Calculated properties

compound & space group & functional & remark & ΔE_mix vs. C2/m SnP and C2/m SnAs [meV per atom] \\
\hline
As2PSn3 & C2/m, #12 & PET-OMat-S (machine-learned potential) & doubtful: it includes the strain energy of another functional's geometry & 0.544 \\